According to PBE0, perovskite LaYO3 has a calculated width of the largest electronic gap close to E_F of 7.055 eV and a calculated energy separation between the highest filled and lowest empty states of 7.055 eV.

At the r2SCAN meta-GGA level, the neutral hydrogen vacancy (VH) in PbFCl-type CaHCl (P4/nmm, tetragonal) (48-atom cell, chemical potentials of the pure elements) shows an E_f of 1.5 eV.

At the r2SCAN meta-GGA level, a (001) slab of TiTa2Nb6 (C2/m, monoclinic) (15.1 Å thick) shows a calculated band-gap energy of 0.0 eV.

At the HSE06 hybrid DFT level, LaZrCu (Cmcm, orthorhombic) shows a calculated band-gap energy of 0.0 eV.

According to HSE06 hybrid DFT, Cd6Se5Te (Pm, monoclinic) has a calculated width of the largest electronic gap close to E_F of 1.201 eV and a calculated energy separation between the highest filled and lowest empty states of 1.201 eV.

At the HSE06 hybrid DFT level, Nb3Pd (Cmmm, orthorhombic) shows a calculated band-gap energy of 0.0 eV.

According to DFT (PBEsol), a (100) slab of SnGe2Se2Te (Cmc2_1, orthorhombic) (8.7 Å thick) has a valence band maximum below the vacuum level of 4.6 eV.

At the HSE06 hybrid DFT level, Fe substituting for Si in akimotoite (MgSiO3) (R-3) (1 in 14) shows a calculated energy separation between the highest filled and lowest empty states of 3.440 eV, a total spin magnetic moment of the cell of 2 Bohr magnetons and a highest spin moment of any atom of 2.057 Bohr magnetons.

According to vdW-DF2, Ni6Cu5Al (Immm, orthorhombic) (remark: doubtful: it includes the strain energy of another functional's geometry) has a formation energy of 0.0 eV/atom.

According to MACE-MPA-0 (machine-learned potential), Y7Pd2Se2 (Imm2, orthorhombic) has a formation energy of -1.0 eV/atom.

At the HISS level, the (110) surface of HfMoO4 (I41/amd) (5.3 Å film) (remark: doubtful: it includes the strain energy of another functional's geometry) shows a surface energy γ of 2.0 J/m^2.

According to DFT (PBEsol), strontium-site lanthanum (LaSr) in LiSrP (P-6m2, hexagonal) (substituted fraction x = 1/8) has an energy of substitution of -0.2 eV.

According to HLE17, a (110) slab of Cu2SnS2Se (Cmc2_1, orthorhombic) (17.3 Å thick) has an electron affinity (EA) of 6.1 eV.

At the HSE06 hybrid DFT level, Cs4Sb2O5 (Cm, monoclinic) shows a formation energy of -1.5 eV/atom.

According to r2SCAN meta-GGA, a (11-20) slab of PdPbF6 (R-3m, rhombohedral) (7.3 Å thick) has an electron affinity (EA) of 6.9 eV.

At the HSE06 hybrid DFT level, the neutral strontium vacancy (VSr) (14-fold site) in Sr5InGa5 (P-6m2, hexagonal) (cell size N_atoms = 33) shows a near-Fermi-level density of states (DOS, window half-width ≈ 0.4 eV) of 0.508 states/eV per atom.

At the DFT (PBEsol) level, the neutral iridium vacancy (VIr) in Ca2IrB (R3m, rhombohedral) (28-atom cell, chemical potentials of the pure elements) shows an E_f of 2.3 eV.

According to SOGGA, In substituting for Au in Sr3Au2 (R-3) (1 in 12) has a near-Fermi-level density of states (DOS, window half-width ≈ 0.4 eV) of 0.719 states/eV per atom.

At the DD-r²SCANH level, La2TaNbO8 (P2, monoclinic) shows a calculated width of the largest electronic gap close to E_F of 5.763 eV and a calculated energy separation between the highest filled and lowest empty states of 5.763 eV.

At the r²SCAN+rVV10 level, Ti substituting for Zr in ZrV2O7 (Pa-3) (1 in 4) shows a calculated width of the largest electronic gap close to E_F of 2.731 eV and a calculated energy separation between the highest filled and lowest empty states of 2.731 eV. Experimentally, undoped ZrV2O7 (Pa-3) has an optical gap of 2.05 eV (ceramic, 298 K, UV-vis absorption).

At the r2SCAN meta-GGA level, a (100) slab of MnFeSn4 (I422, tetragonal) (12.9 Å thick) shows a near-Fermi-level density of states (DOS, window half-width ≈ 0.2 eV) of 0.564 states/eV per atom, a spin polarisation near the Fermi level of -27.61 % and a highest spin moment of any atom of 3.674 Bohr magnetons.

According to r2SCAN meta-GGA, a (101) slab of α-cristobalite GeO2 (4.1 Å thick) has a valence band maximum below the vacuum level of 8.7 eV.

According to DFT (PBEsol), the (11-20) surface of Cs2SnHgBr6 (R-3) (12.0 Å film) has a surface energy γ of 0.1 J/m^2.

According to r2SCAN meta-GGA, NaHgSe (C2/m, monoclinic) has a hole effective mass (harmonic mean over directions) of 0.571 mₑ.